Crystal; Space group; System; Functional; Result
cubic TiFeCoGa; No. 216; (110) surface, t_film = 6.1 Å; GGA-PBEsol; magnetic moment per atom 0.2 μB per atom
triclinic molybdenum(VI) nitride trichloride; No. 2; nanosheet, N = 2 layers; N12; electron affinity (EA) 5.9 eV
orthorhombic Ti6Ir5; No. 65; neutral interstitial Ir (Ir_i), supercell size: 33 atoms; HLE17; DOS near E_F (about ±0.4 eV) 1.088 states/eV per atom
cubic thallium(I) astatide; No. 225; neutral At vacancy (VAt), supercell size: 32 atoms; r2SCAN meta-GGA; "mean outward relaxation of the nearest neighbours around the defect 0.058 Å; maximum change in position of a host atom 0.058 Å"
tetragonal AgAl2In3Se8; No. 81; -; WC; ΔH_f -0.6 eV atom⁻¹
tetragonal nickel tantalate; No. 136; (100) surface, t_film = 4.7 Å; HLE16; largest atomic spin magnetic moment 1.503 μ_B
trigonal tantalum disilicide; No. 153; -; OFR2; DOS near E_F (about ±0.4 eV) 0.296 states/eV per atom
monoclinic La2Ni3PdAu3; No. 8; -; HSE06 hybrid DFT; ΔH_f -0.5 eV atom⁻¹
triclinic V5O12; No. 1; neutral O vacancy (Vac_O) (site 8 of 12), 34-site supercell, μ_O at the O-rich limit; GGA-PBEsol; defect formation enthalpy ΔH_f 3.0 eV
orthorhombic CaPbSn2S4; No. 74; -; MACE-MPA-0 (machine-learned potential); ΔH_f -0.8 eV atom⁻¹
rhombohedral LiBa5Nb4O15; No. 166; S dopant on an O site (SO) (site 1 of 3), site fraction 1/15; r²SCAN+D3(BJ); energy of substitution 3.7 eV
tetragonal rubidium hexaiodopalladate(IV); No. 87; (101) surface, t_film = 19.0 Å; r2SCAN meta-GGA; E_surf 0.1 J/m²
tetragonal Pd12AuSn3; No. 123; -; r²SCAN+D3(BJ)+SOC; DOS near E_F (about ±0.4 eV) 0.662 states/eV per atom
orthorhombic MnFe2; No. 69; (001) surface, t_film = 11.9 Å; GGA-PBEsol; magnetic moment per atom 1.7 μB per atom
tetragonal MgAc2O4; No. 139; (100) surface, t_film = 5.9 Å; GGA-PBEsol; ionization potential 3.4 eV
monoclinic Ta2NbIn2S6; No. 5; P dopant on a S site (PS), site fraction 1/18; GGA-PBEsol; energy of substitution 1.6 eV